Simulation summary

| formula | case | theory | remark | result |
|---|---|---|---|---|
| bare Ru(0001) surface | bis(ethylcyclopentadienyl)ruthenium adsorbed on a full inhibitor layer of HCOOH (bound by HCOOH → CHO2* + ½ H2; 7.6 per nm²), less one molecule per cell,, A = 1.57 nm², P = 10 Pa | transition-state theory on optB88-vdW//r2SCAN+rVV10 | not checked against measurements; with estimated vibrations | log10 of the equilibrium fractional coverage by the intact molecule at 250 °C, ignoring reactions -5.6 |
| amorphous SiO2 with 4.1 OH/nm² | (2,4-dimethylpentadienyl)(ethylcyclopentadienyl)ruthenium adsorbed on a full inhibitor layer of (dimethylamino)trimethylsilane (bound by SiMe3(NMe2) + H* → SiC3H9* + C2H7N; 2.8 per nm²), less one molecule per cell,, A = 1.45 nm², P = 10 Pa | transition-state theory on optB88-vdW//r2SCAN+rVV10 | not checked against measurements; one patch of a glass that a learned potential made; the slab has a lower form; with estimated vibrations | log10 of the equilibrium fractional coverage by the intact molecule at 250 °C, ignoring reactions -5.8 |
| bare W(110) surface | MoCl5 adsorbed on a full inhibitor layer of butyl(dimethylamino)dimethylsilane (bound by SiMe2(nBu)(NMe2) → SiC8H20N* + ½ H2; 2.0 per nm²), less one molecule per cell,, A = 1.48 nm², P = 10 Pa | transition-state theory on rev-vdW-DF2//r2SCAN+rVV10 | not checked against measurements; its electronic state is in doubt; with estimated vibrations | log10 of the equilibrium fractional coverage by the intact molecule at 400 °C, ignoring reactions 0.0 |
| bare TiN(100) | MoCl5 adsorbed on a full inhibitor layer of butanethiol (bound by BuSH → C4H9S* + ½ H2; 5.6 per nm²), 1.78 nm² cell, gas at 10 Pa | transition-state theory on optB88-vdW//r2SCAN+rVV10 | not checked against measurements; the adsorbed precursor is ionized, so this holds only at about one per cell; the reference layer relaxed to a lower form; with estimated vibrations | log10 of the equilibrium fractional coverage by the intact molecule at 400 °C, ignoring reactions -6.3 |
| amorphous HfO2 with 6.7 OH/nm² | C6H6 adsorbed, A = 1.19 nm², P = 10 Pa | transition-state theory on r2SCAN+rVV10 | not checked against measurements; one patch of a glass that a learned potential made | log10 of the equilibrium fractional coverage by the intact molecule at 250 °C, ignoring reactions -4.7 |
| amorphous Al2O3 with 7.2 OH per nm² | isopropoxodimethylaluminium adsorbed, 1.11 nm² cell, gas at 10 Pa | transition-state theory on rev-vdW-DF2//r2SCAN+rVV10 | not checked against measurements; includes a surface proton's move; one patch of a glass that a learned potential made; the slab has a lower form | log10 of the equilibrium fractional coverage by the intact molecule at 250 °C, ignoring reactions 0.0 |
| bare Cu(111) surface | pentakis(dimethylamido)tantalum adsorbed, A = 0.88 nm², P = 10 Pa | transition-state theory on optB88-vdW//r2SCAN+rVV10 | not checked against measurements; crowded by its periodic images | log10 of the equilibrium fractional coverage by the intact molecule at 250 °C, ignoring reactions -1.6 |
| bare Mo(110) surface | bis(tert-butylimido)bis(dimethylamido)molybdenum adsorbed on a full inhibitor layer of acetic acid (bound by AcOH → C2H3O* + O* + ½ H2; 3.9 per nm²), A = 1.54 nm², P = 10 Pa | transition-state theory on rev-vdW-DF2//r2SCAN+rVV10 | not checked against measurements; with estimated vibrations | log10 of the equilibrium fractional coverage by the intact molecule at 250 °C, ignoring reactions -8.7 |
| a-Si3N4 with 4.3 NH2/nm² and 4.3 NH/nm² | MoCl5 adsorbed on a full inhibitor layer of 1,2-ethanedithiol (bound by ethanedithiol + NH2* → C2H5S2* + NH3; 3.4 per nm²), less one molecule per cell,, A = 1.16 nm², P = 10 Pa | transition-state theory on rev-vdW-DF2//r2SCAN+rVV10 | not checked against measurements; one patch of a glass that a learned potential made; the reference layer relaxed to a lower form; the slab has a lower form; with estimated vibrations | log10 of the equilibrium fractional coverage by the intact molecule at 400 °C, ignoring reactions -4.9 |
| bare Pt(111) surface | MoCl5 adsorbed on a full inhibitor layer of ethanol (bound by EtOH → C2H5O* + ½ H2; 4.2 per nm²), A = 1.67 nm², P = 10 Pa | transition-state theory on rev-vdW-DF2//r2SCAN+rVV10 | not checked against measurements; the reference layer relaxed to a lower form; with estimated vibrations | log10 of the equilibrium fractional coverage by the intact molecule at 400 °C, ignoring reactions -8.8 |